optB88-vdW//r2SCAN+rVV10 run on model SiOCH: methylated a-SiO₂, 2.8 Si-CH₃ nm⁻², 1.4 OH nm⁻², reaction O-[C4H12NSi]* + RuCp2 → O-Ru(C5H5)* + [C4H12NSi]C5H5 (RuCp2 = bis(cyclopentadienyl)ruthenium) at a full inhibitor layer of bis(dimethylamino)dimethylsilane (bound by SiMe2(NMe2)2 + H* → SiC4H12N* + C2H7N; 0.7 per nm²), 1.45 nm² periodic slab model (remark: not checked against measurements; a higher saddle may lie on the way; one patch of a glass that a learned potential made; the slab may have a lower form) finished: apparent activation energy relative to the separated reactants = 2.72 eV, ΔE‡ (from the adsorbed state) = 3.53 eV